Computed values

Within r²SCAN + Boltzmann transport with a constant mean free path, La3Ga4Cl (I4/mcm) (r2SCAN structure) (remark: this method missed its lab check; the mean Hall coefficient's sign depends on the scattering that is assumed; the bands' parts of the mean Hall coefficient nearly cancel, so unequal scattering could change even its sign) is found to have an ordinary weak-field Hall coefficient at 295 K (negative if electron-like) (field along a) of -6.85 ×10⁻¹⁰ m³/C, an ordinary weak-field Hall coefficient at 295 K (negative if electron-like) (field along c) of 6.71 ×10⁻¹⁰ m³/C and an ordinary weak-field Hall coefficient at 295 K (negative if electron-like) (averaged over directions) of -2.33 ×10⁻¹⁰ m³/C.
Within LAK + Boltzmann transport with a constant mean free path, MgCu2-type Pt2Y (r2SCAN structure) (remark: the same calculation in r2SCAN missed its lab check) is found to have an ordinary weak-field Hall coefficient at 295 K (negative if electron-like) of 2.46 ×10⁻¹⁰ m³/C.
AuLaSb (No. 194) (r2SCAN structure) was studied in LAK + Boltzmann transport with a constant mean free path (remark: the same calculation in r2SCAN missed its lab check; without dispersion, so weakly bound layers or chains may lie too far apart; its Fermi surface is small, so slight doping could change this greatly), where its ordinary weak-field Hall coefficient at 295 K (negative if electron-like) (field along a) equals 16.7 ×10⁻¹⁰ m³/C, its ordinary weak-field Hall coefficient at 295 K (negative if electron-like) (field along c) equals 185 ×10⁻¹⁰ m³/C and its ordinary weak-field Hall coefficient at 295 K (negative if electron-like) (averaged over directions) equals 72.8 ×10⁻¹⁰ m³/C.
ZrB12 (No. 225) (r2SCAN structure) was studied in LAK + Boltzmann transport with a constant mean free path (remark: the same calculation in r2SCAN missed its lab check), where its ordinary weak-field Hall coefficient at 295 K (negative if electron-like) equals -2.30 ×10⁻¹⁰ m³/C.
Within r²SCAN + spin-orbit coupling + Boltzmann transport with a constant relaxation time, epsilon-InNi (No. 191) (r2SCAN structure) (remark: the same calculation in r2SCAN missed its lab check on Hall coefficients for a constant mean free path; so anisotropic that a polycrystal's value can lie far from the mean) is found to have an ordinary weak-field Hall coefficient at 295 K (negative if electron-like) (field along a) of 2.08 ×10⁻¹⁰ m³/C, an ordinary weak-field Hall coefficient at 295 K (negative if electron-like) (field along c) of -5.78 ×10⁻¹⁰ m³/C and an ordinary weak-field Hall coefficient at 295 K (negative if electron-like) (averaged over directions) of -0.540 ×10⁻¹⁰ m³/C.
Within r²SCAN + spin-orbit coupling + Boltzmann transport with a constant mean free path, YRhSn (P-62m) (r2SCAN structure) (remark: the same calculation in r2SCAN missed its lab check; a component's sign depends on the scattering that is assumed; so anisotropic that a polycrystal's value can lie far from the mean) is found to have an ordinary weak-field Hall coefficient at 295 K (negative if electron-like) (field along a) of -0.220 ×10⁻¹⁰ m³/C, an ordinary weak-field Hall coefficient at 295 K (negative if electron-like) (field along c) of 11.5 ×10⁻¹⁰ m³/C and an ordinary weak-field Hall coefficient at 295 K (negative if electron-like) (averaged over directions) of 3.70 ×10⁻¹⁰ m³/C.
Within r²SCAN + Boltzmann transport with a constant mean free path, SnPdLu (No. 189) (r2SCAN structure) (remark: this method missed its lab check; so anisotropic that a polycrystal's value can lie far from the mean) is found to have an ordinary weak-field Hall coefficient at 295 K (negative if electron-like) (field along a) of 1.17 ×10⁻¹⁰ m³/C, an ordinary weak-field Hall coefficient at 295 K (negative if electron-like) (field along c) of 24.0 ×10⁻¹⁰ m³/C and an ordinary weak-field Hall coefficient at 295 K (negative if electron-like) (averaged over directions) of 8.76 ×10⁻¹⁰ m³/C.
Within r²SCAN + spin-orbit coupling + Boltzmann transport with a constant mean free path, BiBa2 (No. 139) (r2SCAN structure) (remark: the same calculation in r2SCAN missed its lab check; without dispersion, so weakly bound layers or chains may lie too far apart; the mean Hall coefficient's sign depends on the scattering that is assumed; so anisotropic that a polycrystal's value can lie far from the mean) is found to have an ordinary weak-field Hall coefficient at 295 K (negative if electron-like) (field along a) of -31.3 ×10⁻¹⁰ m³/C, an ordinary weak-field Hall coefficient at 295 K (negative if electron-like) (field along c) of -1.87 ×10⁻¹⁰ m³/C and an ordinary weak-field Hall coefficient at 295 K (negative if electron-like) (averaged over directions) of -21.5 ×10⁻¹⁰ m³/C.
thiospinel Zr2CuS4 (r2SCAN structure) was studied in LAK + Boltzmann transport with a constant relaxation time (remark: the same calculation in r2SCAN missed its lab check on Hall coefficients for a constant mean free path), where its ordinary weak-field Hall coefficient at 295 K (negative if electron-like) equals -6.56 ×10⁻¹⁰ m³/C.
LiCaSn (P-6m2) (r2SCAN structure) was studied in HSE06 + Boltzmann transport with a constant mean free path (remark: the same calculation in r2SCAN missed its lab check), where its ordinary weak-field Hall coefficient at 295 K (negative if electron-like) (field along a) equals 15.0 ×10⁻¹⁰ m³/C, its ordinary weak-field Hall coefficient at 295 K (negative if electron-like) (field along c) equals 14.8 ×10⁻¹⁰ m³/C and its ordinary weak-field Hall coefficient at 295 K (negative if electron-like) (averaged over directions) equals 15.0 ×10⁻¹⁰ m³/C.
Nb7Ru6B8 (P6/m) (r2SCAN structure) was studied in LAK + Boltzmann transport with a constant relaxation time (remark: the same calculation in r2SCAN missed its lab check on Hall coefficients for a constant mean free path; a component's sign depends on the scattering that is assumed; so anisotropic that a polycrystal's value can lie far from the mean), where its ordinary weak-field Hall coefficient at 295 K (negative if electron-like) (field along a) equals -1.78 ×10⁻¹⁰ m³/C, its ordinary weak-field Hall coefficient at 295 K (negative if electron-like) (field along c) equals -39.2 ×10⁻¹⁰ m³/C and its ordinary weak-field Hall coefficient at 295 K (negative if electron-like) (averaged over directions) equals -14.3 ×10⁻¹⁰ m³/C.
Be5Sc (No. 191) (r2SCAN structure) was studied in PBEsol + Boltzmann transport with a constant mean free path (remark: the same calculation in r2SCAN missed its lab check), where its ordinary weak-field Hall coefficient at 295 K (negative if electron-like) (field along a) equals 2.23 ×10⁻¹⁰ m³/C, its ordinary weak-field Hall coefficient at 295 K (negative if electron-like) (field along c) equals 0.125 ×10⁻¹⁰ m³/C and its ordinary weak-field Hall coefficient at 295 K (negative if electron-like) (averaged over directions) equals 1.53 ×10⁻¹⁰ m³/C.
ZnPd5Se (No. 123) (r2SCAN structure) was studied in HSE06 + Boltzmann transport with a constant relaxation time (remark: the same calculation in r2SCAN missed its lab check on Hall coefficients for a constant mean free path; a component's sign depends on the scattering that is assumed), where its ordinary weak-field Hall coefficient at 295 K (negative if electron-like) (field along a) equals 7.07 ×10⁻¹⁰ m³/C, its ordinary weak-field Hall coefficient at 295 K (negative if electron-like) (field along c) equals 3.31 ×10⁻¹⁰ m³/C and its ordinary weak-field Hall coefficient at 295 K (negative if electron-like) (averaged over directions) equals 5.82 ×10⁻¹⁰ m³/C.
La3Pt3Bi4 (I-43d) (r2SCAN structure) was studied in PBEsol + Boltzmann transport with a constant relaxation time (remark: the same calculation in r2SCAN missed its lab check on Hall coefficients for a constant mean free path; without dispersion, so weakly bound layers or chains may lie too far apart), where its ordinary weak-field Hall coefficient at 295 K (negative if electron-like) equals -18.4 ×10⁻¹⁰ m³/C.
Al2Pd2La (No. 129) (r2SCAN structure) was studied in r²SCAN + spin-orbit coupling + Boltzmann transport with a constant relaxation time (remark: the same calculation in r2SCAN missed its lab check on Hall coefficients for a constant mean free path; the mean Hall coefficient's sign depends on the scattering that is assumed; so anisotropic that a polycrystal's value can lie far from the mean), where its ordinary weak-field Hall coefficient at 295 K (negative if electron-like) (field along a) equals 0.851 ×10⁻¹⁰ m³/C, its ordinary weak-field Hall coefficient at 295 K (negative if electron-like) (field along c) equals 1.99 ×10⁻¹⁰ m³/C and its ordinary weak-field Hall coefficient at 295 K (negative if electron-like) (averaged over directions) equals 1.23 ×10⁻¹⁰ m³/C.
Ni2TiMg3 (No. 227) (r2SCAN structure) was studied in LAK + Boltzmann transport with a constant mean free path (remark: the same calculation in r2SCAN missed its lab check), where its ordinary weak-field Hall coefficient at 295 K (negative if electron-like) equals 2.62 ×10⁻¹⁰ m³/C.